First-principles data

Compound  Space group  System  Functional  Remark  Isotropic ²⁷Al hyperfine coupling a [MHz]  Axial ²⁷Al hyperfine coupling b (A∥ = a + 2b) [MHz]
α-Al2O3  -  substitutional C impurity at the O site, charge -1, spin 1/2, about C2 symmetry, nucleus: Al with 6 O at 1.86 to 1.96 Å, 4.67 Å from the atom with the most spin, mean of 2 alike  PBEsol on HSE06 geometries  the isotropic part lacks core polarization  11.8  1.10
rutile SnO2  P42/mnm  Al on Sn's site next to a vacancy of O, charge +2, spin 1/2, about Cs symmetry, nucleus: Al with 5 O at 1.79 to 2.03 Å, part of the defect, 2.03 Å from the atom with the most spin  r²SCAN on HSE06 geometries  the isotropic part lacks core polarization  -16.6  0.76
wurtzite AlN  P63mc  vacancy of Al next to a vacancy of N, charge +1, spin 1/2, about C1 symmetry, nucleus: Al with 4 N at 1.87 to 1.89 Å, 1.88 Å from the atom with the most spin  DD-PBE0 on HSE06 geometries  the isotropic part lacks core polarization  -25.4  1.74
4H-SiC  -  complex of a substitutional Al impurity at the Si site and a C vacancy, 4H polytype, charge 0, spin 1/2, on the hexagonal site of C and the quasi-cubic site of Si, about Cs symmetry, nucleus: Al with 3 C at 1.96 to 1.97 Å, part of the defect, 3.11 Å from the atom with the most spin  DD-PBE0 on HSE06 geometries  the isotropic part lacks core polarization  -12.4  -1.07